ordered AgInSe$_{1.25}$S$_{0.75}$ (P1, No. 1), -1% biaxial strain in the (001) plane; r²SCAN; theoretical minimum vertical band gap: 0.703 eV
galena (lead sulfide), +1% biaxial strain in the (110) plane; GW (G0W0@PBE); theoretical minimum vertical band gap: 0.797 eV; vs experiment: unstrained PbS (rocksalt, Fm-3m): smallest direct gap = 0.41 eV (300 K)